DFT results

amorphous Al2O3 with 7.2 OH per nm², carrying the product of O-H* + MoCp2H2 → O-MoH2(C5H5)* + CpH, reaction MoH2(C5H5)* + H2 → MoH3(C5H5)* + H* (with that H on an atom that held the fragment), 10 Pa gas pressure, 1.11 nm² cell / transition-state theory on HSE06-D3(BJ)//r²SCAN+rVV10 (remark: not checked against measurements; one patch of a glass that a learned potential made; the product can fall back, so it assumes a further step that takes 1 s; the slab has a lower form) / common logarithm of the net per-site reaction rate in s⁻¹ at 150 °C, competition from other reactions ignored -16.8 / common logarithm of the net per-site reaction rate in s⁻¹ at 250 °C, competition from other reactions ignored -15.6 / common logarithm of the net per-site reaction rate in s⁻¹ at 350 °C, competition from other reactions ignored -14.8 / common logarithm of the net per-site reaction rate in s⁻¹ at 450 °C, competition from other reactions ignored -14.2
W(110) (clean surface), reaction Si(OH)(OtBu)3 → Si(OH)(OtBu)2* + OtBu* (Si(OH)(OtBu)3 = tris(tert-butoxy)(hydroxy)silane) at a full inhibitor layer of (dimethylamino)trimethylsilane (bound by SiMe3(NMe2) → SiC5H14N* + ½ H2; 2.0 per nm²), 10 Pa gas pressure, 1.48 nm² cell / transition-state theory on optB88-vdW//r²SCAN+rVV10 (remark: not checked against measurements; from a constrained structure, not a true saddle; the final products' energy is unknown; the inhibitors move aside, over an unknown barrier; with estimated vibrations) / common logarithm of the net per-site reaction rate in s⁻¹ at 150 °C, competition from other reactions ignored -75.4 / common logarithm of the net per-site reaction rate in s⁻¹ at 250 °C, competition from other reactions ignored -61.9 / common logarithm of the net per-site reaction rate in s⁻¹ at 350 °C, competition from other reactions ignored -52.6
bare Ru(0001), reaction [C6H6N]* + Hf(MeCp)2Me2 → Me* + [C6H6N]Hf(MeCp)2Me* (Hf(MeCp)2Me2 = dimethylbis(methylcyclopentadienyl)hafnium) at a full inhibitor layer of aniline (bound by aniline → C6H6N* + ½ H2; 1.9 per nm²), 1.57 nm² cell, gas at 10 Pa / transition-state theory on r²SCAN+rVV10 (remark: not checked against measurements; an unconfirmed saddle; the product can fall back, so it assumes a further step that takes 1 s; with estimated vibrations) / common logarithm of the net per-site reaction rate in s⁻¹ at 150 °C, competition from other reactions ignored 4.1 / common logarithm of the net per-site reaction rate in s⁻¹ at 250 °C, competition from other reactions ignored 1.6 / common logarithm of the net per-site reaction rate in s⁻¹ at 350 °C, competition from other reactions ignored -1.0
H/Ge(100)-(2×1) at one H per dimer atom, reaction B2H6 → B2H5* + H* (with further changes of bonds), 10 Pa gas pressure, 1.28 nm² cell / transition-state theory on HSE06-D3(BJ)//r²SCAN+rVV10 (remark: r2SCAN+rVV10 missed its lab check on sticking probabilities; a lower path may exist; other bonds change too; the product can fall back, so it assumes a further step that takes 1 s; with estimated vibrations) / common logarithm of the net per-site reaction rate in s⁻¹ at 150 °C, competition from other reactions ignored -32.9 / common logarithm of the net per-site reaction rate in s⁻¹ at 250 °C, competition from other reactions ignored -27.4 / common logarithm of the net per-site reaction rate in s⁻¹ at 350 °C, competition from other reactions ignored -24.9 / common logarithm of the net per-site reaction rate in s⁻¹ at 450 °C, competition from other reactions ignored -23.0
Cu(111) (clean surface), reaction [C4H9S]* + Ta(NtBu)(NMe2)3 → NMe2* + [C4H9S]Ta(NtBu)(NMe2)2* (Ta(NtBu)(NMe2)3 = (tert-butylimido)tris(dimethylamido)tantalum) at a full inhibitor layer of butanethiol (bound by BuSH → C4H9S* + ½ H2; 6.1 per nm²), less one molecule per cell,, 10 Pa gas pressure, 1.48 nm² cell / transition-state theory on r²SCAN+rVV10 (remark: not checked against measurements; a higher saddle may lie on the way; a product has no bond to the surface, and might desorb; a surface atom is drawn up, over an unknown barrier; an inhibitor lifts off the surface, over an unknown barrier; an unconfirmed saddle; includes a rearrangement of the surface; the product can fall back, so it assumes a further step that takes 1 s; the top may be a constrained point on the way into the layer; with estimated vibrations) / common logarithm of the net per-site reaction rate in s⁻¹ at 150 °C, competition from other reactions ignored -40.2 / common logarithm of the net per-site reaction rate in s⁻¹ at 250 °C, competition from other reactions ignored -35.6 / common logarithm of the net per-site reaction rate in s⁻¹ at 350 °C, competition from other reactions ignored -32.4
bare Mo(110), reaction AlCl3 → AlCl2* + Cl* at a full inhibitor layer of butanethiol (bound by BuSH → C4H9S* + ½ H2; 5.9 per nm²), less one molecule per cell,, 1.54 nm² cell, gas at 10 Pa / transition-state theory on rev-vdW-DF2//r²SCAN+rVV10 (remark: not checked against measurements; from a constrained structure, not a true saddle; the top may be a constrained point on the way into the layer; with estimated vibrations) / common logarithm of the net per-site reaction rate in s⁻¹ at 150 °C, competition from other reactions ignored -3.9 / common logarithm of the net per-site reaction rate in s⁻¹ at 250 °C, competition from other reactions ignored -3.2 / common logarithm of the net per-site reaction rate in s⁻¹ at 350 °C, competition from other reactions ignored -2.7
wurtzite CoO(0001) with 5.7 bridging OH per nm² (a model of cobalt's native oxide), reaction Ru(tmm)(CO)3 → C7H5O3Ru* + H* (by C-H scission, and then H2O leaves to the gas; Ru(tmm)(CO)3 = tricarbonyl(trimethylenemethane)ruthenium) at a full inhibitor layer of butylphosphonic acid (bound by BuPO3H2 → PC4H10O3* + H*; 2.8 per nm²), less one molecule per cell,, 1.40 nm² cell, gas at 10 Pa / transition-state theory on r²SCAN+rVV10 (remark: not checked against measurements; from a constrained structure, not a true saddle; the highest top is that of the by-product's leaving; the true top may be higher; with estimated vibrations) / common logarithm of the net per-site reaction rate in s⁻¹ at 150 °C, competition from other reactions ignored -10.5 / common logarithm of the net per-site reaction rate in s⁻¹ at 250 °C, competition from other reactions ignored -8.7 / common logarithm of the net per-site reaction rate in s⁻¹ at 350 °C, competition from other reactions ignored -7.4
pristine (100) surface of TiN, reaction AlH3(NMe3) → AlH2(NMe3)* + H* (AlH3(NMe3) = trihydrido(trimethylamine)aluminium), 10 Pa gas pressure, 1.16 nm² cell / transition-state theory on optB88-vdW//r²SCAN+rVV10 (remark: r2SCAN+rVV10 missed its lab check on sticking probabilities; its electronic state is in doubt; the product can fall back, so it assumes a further step that takes 1 s; with estimated vibrations) / common logarithm of the net per-site reaction rate in s⁻¹ at 150 °C, competition from other reactions ignored -10.7 / common logarithm of the net per-site reaction rate in s⁻¹ at 250 °C, competition from other reactions ignored -8.7 / common logarithm of the net per-site reaction rate in s⁻¹ at 350 °C, competition from other reactions ignored -7.4 / common logarithm of the net per-site reaction rate in s⁻¹ at 450 °C, competition from other reactions ignored -7.3
amorphous SiO<sub>2</sub> (4.1 OH per nm²) after chemisorption of CoCp2 as O-Co(C<sub>5</sub>H<sub>5</sub>)* at O-H* sites with release of CpH, reaction Co(C5H5)* + H2 → CoH* + CpH, 10 Pa gas pressure, 1.45 nm² cell / transition-state theory on ωB97M-V//r²SCAN+rVV10 (remark: not checked against measurements; a spin crossing wasn't calculated; one patch of a glass that a learned potential made; the precursor's own reaction is doubtful; the product can fall back, so it assumes a further step that takes 1 s; the slab has a lower form) / common logarithm of the net per-site reaction rate in s⁻¹ at 150 °C, competition from other reactions ignored -14.9 / common logarithm of the net per-site reaction rate in s⁻¹ at 250 °C, competition from other reactions ignored -10.7 / common logarithm of the net per-site reaction rate in s⁻¹ at 350 °C, competition from other reactions ignored -7.9 / common logarithm of the net per-site reaction rate in s⁻¹ at 450 °C, competition from other reactions ignored -6.1
(0001) surface of β-Si<sub>3</sub>N<sub>4</sub> bearing 6.0 Si-H bonds and 6.0 NH groups per square nanometer, reaction Si-H* + Ru(dmbd)(CO)3 → Si-Ru(CO)3(dmbd·H)* (Ru(dmbd)(CO)3 = tricarbonyl(2,3-dimethylbutadiene)ruthenium), 10 Pa gas pressure, 1.50 nm² cell / transition-state theory on r²SCAN+rVV10 (remark: this method missed its lab check on sticking probabilities; the product can fall back, so it assumes a further step that takes 1 s; with estimated vibrations) / common logarithm of the net per-site reaction rate in s⁻¹ at 150 °C, competition from other reactions ignored -21.7 / common logarithm of the net per-site reaction rate in s⁻¹ at 250 °C, competition from other reactions ignored -20.2 / common logarithm of the net per-site reaction rate in s⁻¹ at 350 °C, competition from other reactions ignored -19.2 / common logarithm of the net per-site reaction rate in s⁻¹ at 450 °C, competition from other reactions ignored -18.4
amorphous MoO3 with 4.1 OH per nm² (a model of molybdenum's native oxide), carrying the product of O-H* + MoO2(acac)2 → O-MoO2(acac)* + Hacac, reaction MoO2(acac)* + H2 → (MoO2(acac)·H2)* (with its H-H bond parted), 10 Pa gas pressure, 1.46 nm² cell / transition-state theory on rev-vdW-DF2//r²SCAN+rVV10 (remark: not checked against measurements; from a constrained structure, not a true saddle; one patch of a glass that a learned potential made; the precursor's own reaction is doubtful; with estimated vibrations) / common logarithm of the net per-site reaction rate in s⁻¹ at 150 °C, competition from other reactions ignored -16.7 / common logarithm of the net per-site reaction rate in s⁻¹ at 250 °C, competition from other reactions ignored -12.7 / common logarithm of the net per-site reaction rate in s⁻¹ at 350 °C, competition from other reactions ignored -10.5 / common logarithm of the net per-site reaction rate in s⁻¹ at 450 °C, competition from other reactions ignored -10.3
amorphous HfO2 with 6.7 OH per nm², reaction HfCl4 → HfCl3* + Cl* at a full inhibitor layer of butyltrihydroxysilane (bound by Si(nBu)(OH)3 + OH* → SiC4H11O3* + H2O; 4.2 per nm²), less one molecule per cell,, 1.19 nm² cell, gas at 10 Pa / transition-state theory on ωB97M-V//r²SCAN+rVV10 (remark: not checked against measurements; from a constrained structure, not a true saddle; one patch of a glass that a learned potential made; other bonds change too; the inhibitors move aside, over an unknown barrier; the product can fall back, so it assumes a further step that takes 1 s; the reference layer relaxed to a lower form; the top may be a constrained point on the way into the layer; with estimated vibrations) / common logarithm of the net per-site reaction rate in s⁻¹ at 150 °C, competition from other reactions ignored 1.2 / common logarithm of the net per-site reaction rate in s⁻¹ at 250 °C, competition from other reactions ignored 1.0 / common logarithm of the net per-site reaction rate in s⁻¹ at 350 °C, competition from other reactions ignored 0.8
Co(0001) (clean surface), reaction MoO2Cl2 → MoOCl2* + O* at a full inhibitor layer of butylphosphonic acid (bound by BuPO3H2 → PC4H10O3* + ½ H2; 5.4 per nm²), less one molecule per cell,, 10 Pa gas pressure, 1.47 nm² cell / transition-state theory on r²SCAN+rVV10 (remark: not checked against measurements; from a constrained structure, not a true saddle; the inhibitors move aside, over an unknown barrier; the product can fall back, so it assumes a further step that takes 1 s; the top may be a constrained point on the way into the layer; with estimated vibrations) / common logarithm of the net per-site reaction rate in s⁻¹ at 250 °C, competition from other reactions ignored -1.4 / common logarithm of the net per-site reaction rate in s⁻¹ at 400 °C, competition from other reactions ignored -3.7 / common logarithm of the net per-site reaction rate in s⁻¹ at 550 °C, competition from other reactions ignored -5.5
Si<sub>0.5</sub>Ge<sub>0.5</sub>(100)-(2×1) slab with one H adsorbed on each atom of the surface dimers, reaction Si-H* + HfCp(NMe2)3 → Si-NMe2* + HfH(C5H5)(NMe2)2 (HfCp(NMe2)3 = (cyclopentadienyl)tris(dimethylamido)hafnium), 10 Pa gas pressure, 1.22 nm² cell / transition-state theory on rev-vdW-DF2//r²SCAN+rVV10 (remark: this method missed its lab check on sticking probabilities; one random arrangement of the alloy; with estimated vibrations) / common logarithm of the net per-site reaction rate in s⁻¹ at 150 °C, competition from other reactions ignored -7.4 / common logarithm of the net per-site reaction rate in s⁻¹ at 250 °C, competition from other reactions ignored -6.5 / common logarithm of the net per-site reaction rate in s⁻¹ at 350 °C, competition from other reactions ignored -5.8 / common logarithm of the net per-site reaction rate in s⁻¹ at 450 °C, competition from other reactions ignored -5.3
disordered RuO<sub>2</sub> adlayer on Ru(0001) with surface OH coverage of 3.8 per nm² (model of native RuOx on Ru), reaction Ti(NMe2)4 → Ti(NMe2)3* + NMe2* (Ti(NMe2)4 = tetrakis(dimethylamido)titanium), 10 Pa gas pressure, 1.57 nm² cell / transition-state theory on rev-vdW-DF2//r²SCAN+rVV10 (remark: this method missed its lab check on sticking probabilities; includes a change of the surface's moments; includes a rearrangement of the surface; its electronic state is in doubt; one patch of a glass that a learned potential made; other bonds change too; the product can fall back, so it assumes a further step that takes 1 s; with estimated vibrations) / common logarithm of the net per-site reaction rate in s⁻¹ at 150 °C, competition from other reactions ignored -7.7 / common logarithm of the net per-site reaction rate in s⁻¹ at 250 °C, competition from other reactions ignored -6.3 / common logarithm of the net per-site reaction rate in s⁻¹ at 350 °C, competition from other reactions ignored -5.5 / common logarithm of the net per-site reaction rate in s⁻¹ at 450 °C, competition from other reactions ignored -6.8
clean (010) surface of orthorhombic NiSi (Pnma, b < a and b < c), reaction Hf(NMe2)4 → Hf(NMe2)3* + NMe2* (Hf(NMe2)4 = tetrakis(dimethylamido)hafnium) at a full inhibitor layer of aniline (bound by aniline → C6H6N* + H*; 2.7 per nm²), 10 Pa gas pressure, 1.13 nm² cell / transition-state theory on rev-vdW-DF2//r²SCAN+rVV10 (remark: not checked against measurements; from a constrained structure, not a true saddle; the product can fall back, so it assumes a further step that takes 1 s; the slab has a lower form; with estimated vibrations) / common logarithm of the net per-site reaction rate in s⁻¹ at 150 °C, competition from other reactions ignored -39.9 / common logarithm of the net per-site reaction rate in s⁻¹ at 250 °C, competition from other reactions ignored -36.2 / common logarithm of the net per-site reaction rate in s⁻¹ at 350 °C, competition from other reactions ignored -33.7
OH-terminated a-WO<sub>3</sub> (4.1 OH/nm²) as a model for tungsten native oxide, reaction MoCl5 → MoCl4* + Cl* at a full inhibitor layer of ethanol (bound by EtOH + OH* → C2H5O* + H2O; 3.4 per nm²), 10 Pa gas pressure, 1.46 nm² cell / transition-state theory on optB88-vdW//r²SCAN+rVV10 (remark: not checked against measurements; one patch of a glass that a learned potential made; the product can fall back, so it assumes a further step that takes 1 s; with estimated vibrations) / common logarithm of the net per-site reaction rate in s⁻¹ at 250 °C, competition from other reactions ignored -2.3 / common logarithm of the net per-site reaction rate in s⁻¹ at 400 °C, competition from other reactions ignored -4.8 / common logarithm of the net per-site reaction rate in s⁻¹ at 550 °C, competition from other reactions ignored -6.4
Cu2O(100) with 5.6 bridging OH per nm² (a model of copper's native oxide), carrying the product of O-H* + Mo(NtBu)2(NMe2)2 → O-Mo(NtBu)2(NMe2)* + HNMe2, reaction Mo(NtBu)2(NMe2)* + H2 → MoH(NtBu)2* + HNMe2, 10 Pa gas pressure, 1.43 nm² cell / transition-state theory on r²SCAN+rVV10 (remark: not checked against measurements; a higher saddle may lie on the way; an approximate top, which may be no true saddle) / common logarithm of the net per-site reaction rate in s⁻¹ at 150 °C, competition from other reactions ignored -6.3 / common logarithm of the net per-site reaction rate in s⁻¹ at 250 °C, competition from other reactions ignored -4.6 / common logarithm of the net per-site reaction rate in s⁻¹ at 350 °C, competition from other reactions ignored -3.5 / common logarithm of the net per-site reaction rate in s⁻¹ at 450 °C, competition from other reactions ignored -2.7